compound  case  method  remark  result
Ru(0001), with a quarter layer of O in hcp hollows (2×2)  surface Ru atom (bonded to 9 Ru, and to O and C of the adsorbate; 1.2 Å below the adsorbate-free surface's top heavy atom) beside intact adsorbed COS, coverage 0.99 per nm²  PBEsol ΔSCF on r²SCAN+rVV10 geometries  its lab check passed, but had no case like this; partly dissociated, with a bond stretched by over 18%; at best metastable, as a reacted form is lower  Ru 3d5/2 BE (vs. E$_{F}$, one-point calibration to experiment) 279.69 eV; Ru 3d5/2 binding energy shift relative to the substrate peak -0.30 eV
clean (110) surface of RuAl  surface Ru atom (bonded to 6 Al and 4 Ru, and to Si of the adsorbate; 0.1 Å below the adsorbate-free surface's top heavy atom) beside intact adsorbed SiF4, coverage 1.00 × 10¹⁴ cm⁻²  r²SCAN ΔSCF on r²SCAN+rVV10 geometries  its lab check passed, but had no case like this; partly dissociated, with a bond stretched by over 18%; its calibration, in a metal, may not carry over; at best metastable, as a reacted form is lower  Ru 3d5/2 BE (vs. E$_{F}$, one-point calibration to experiment) 278.76 eV